First-principles data

compound & space group & functional & remark & formation energy [eV/atom] & measured \\
\hline
rock-salt AlP & Fm-3m & r2SCAN & - & -0.38 & AlP (zincblende, F-43m): formation enthalpy = -164.4 kJ/mol (298.15 K) \\
Mg4NbO2S3 & Cm, no. 8 & r2SCAN & - & -1.65 & - \\
Ti3Nb2Pd & P4/mmm & HSE06 & doubtful: it includes the strain energy of another functional's geometry & -0.17 & - \\
SrPbSO6 & P312 & PBEsol & - & -1.42 & - \\
barium silver oxide BaAgO4 & P-1, no. 2 & PBEsol & doubtful: it relaxed to a cell whose proportions differ from the given one's by over 8% & -1.02 & - \\
InGa2AlAs4 & C2/m & r²SCAN+SOC & doubtful: it includes the strain energy of another functional's geometry & -0.07 & - \\
sodium lithium aluminum telluride NaLiAl2Te4 & I-4, no. 82 & PBEsol & - & -0.63 & - \\
Ag3CuIn2 & Pm & PBEsol & - & -0.02 & - \\
sodium silver thallium chloride NaAg2TlCl6 & R3, no. 146 & r²SCAN+SOC & - & -1.02 & - \\
Au2Ni4In2BC & I4/mmm & r²SCAN+rVV10 & - & 0.16 & - \\
AsPRh2Ti2 & P-4m2, no. 115 & r2SCAN & - & -1.06 & - \\
Cs-Rb-Au-Bi compound CsRb3Au2Bi2 & Pm, no. 6 & r²SCAN+D3(BJ)-ATM & doubtful: it includes the strain energy of another functional's geometry & -0.52 & - \\
ordered MgSe0.2Te0.8 & I-4m2, no. 119 & LDA & doubtful: it includes the strain energy of another functional's geometry & -0.91 & - \\
Zr-Ir-Au-Al compound ZrIrAuAl & F-43m, no. 216 & HSE06 & - & -0.70 & - \\
vanadium chromium boride V3CrB2 & Fmm2, no. 42 & LAK & doubtful: it includes the strain energy of another functional's geometry & -0.44 & - \\
As2Cd2Ge2P2PbSn & P1, no. 1 & vdW-DF2 & - & 0.00 & - \\
tantalum niobium hafnium carbide Ta2Nb3HfC6 & P3m1, no. 156 & PBEsol & - & -0.72 & - \\
Ca-Mg-Cd-Ga compound Ca6MgCd3Ga2 & I4mm, no. 107 & LDA & doubtful: it includes the strain energy of another functional's geometry & -0.37 & - \\
lithium strontium arsenide Li4SrAs2 & R-3m, no. 166 & r2SCAN & - & -1.01 & - \\
ruthenium silicide RuSi2 & Fm-3m, no. 225 & MACE-MPA-0 (machine-learned potential) & - & -0.26 & RuSi2 (phase not stated): formation enthalpy = -16 kcal/mol (298 K) \\
Mo-Pb compound MoPb2 & I4/mcm, no. 140 & r²SCAN+SOC & - & 0.38 & - \\
Al3Cu3Hf3IrNi2 & Imm2, no. 44 & PBEsol & - & -0.55 & - \\
Ca2PtP & Amm2 & vdW-DF2 & doubtful: it relaxed to a cell whose proportions differ from the given one's by over 8% & -1.15 & - \\
Ca4GeTe5 & I4/mmm & PET-OMAD-S (machine-learned potential) & - & -1.32 & - \\
Sc-Au-Cu-Ag compound Sc4Au4Cu3Ag & I4mm, no. 107 & PBEsol & - & -0.58 & - \\
Mg-Sc-Ru compound MgSc3Ru2 & P4/mmm, no. 123 & revTPSS & doubtful: it includes the strain energy of another functional's geometry & -0.42 & - \\
Al2GaInPSb3 & Amm2, no. 38 & SCAN+rVV10 & - & -0.16 & - \\
hafnium bismuth nitride Hf2BiN & P6_3/mmc, no. 194 & PBEsol & - & -0.93 & - \\
AlAs2Ga4Sb3 & Imm2, no. 44 & HSE06 & - & -0.32 & - \\
CsGeSb & P3m1, no. 156 & HSE06 & - & -0.25 & - \\
Pd4In3GaSn4 & P-43m & PBEsol & - & -0.43 & - \\
L12 Ni3Sn & - & LDA & - & -0.15 & Ni3Sn (MgCd3 type, P63/mmc): formation enthalpy = -24.6 kcal/mol, or -0.267 eV/atom (298 K) \\